First-principles data

With HSE, we obtain for an N(Si)2 dangling-bond defect near the interfaces of Si₃N₄ with the polar faces of GaN (2.7 Å into the amorphous Si3N4 from interface 1, the Ga face, (0001), of GaN against Si3N4, total charge 0, reaction: N-H + H′2 → N-H′ + HH′) (remark: one path at one site in one model; the bonds that change differ from those named; an end point may not be fully relaxed; the path dips below its start; not checked against measurements) an energy of reaction (final minus initial state) of -1.04 eV. Calculations on atomic O adsorbed on bare Pt(111) (coverage 0.94 per nm²) with RPBE yield a min. d(O–Pt), adsorbate O to surface Pt of 2.06 Å. With r2SCAN with half a core hole, we obtain for an O atom (neighbours Ga at 1.87 Å (which has 5 O), Zn at 1.92 Å (5 O), Ga at 1.93 Å (5 O)) in low-density a-InGaZnO₄ (ρ = 5.53 g/cm³) (defect-free, melt-quenched sample 2, broadened by 1 eV, energy scale aligned to the experimental peak of ZnO) (remark: not checked against measurements; a learned potential made the glass) a maximum cross-section σ_max of the 1st of 3 O K-edge absorption peaks of 0.91 Mb, an O K-edge XAS peak cross-section (peak 2 of 3) of 1.19 Mb and an O K-edge XAS peak height (absolute cross section, 3rd of 3 peaks) of 0.43 Mb. Calculations on the metal atom (of those within 4 Å) whose 1s level changes most at interstitial H (charge +1) in amorphous In-Ga-Zn-O (In:Ga:Zn = 3:2:1) with LAK ΔSCF on r2SCAN geometries (remark: not checked against measurements; a learned potential made the glass; some sites include a lasting rearrangement of the glass) yield a 1σ scatter in ΔEB(In 3d) over 4 sites where the atom is In of 0.27 eV.